Formula & Space group & Theory & Energy of mixing from ZrCu2Si2 and ZrCu2Ge2 in the I4/mmm structure [meV/atom] \\
\hline
Zr$_{2}$Cu$_{4}$Si$_{3}$Ge & Amm2 & r2SCAN+SOC & 2.371 \\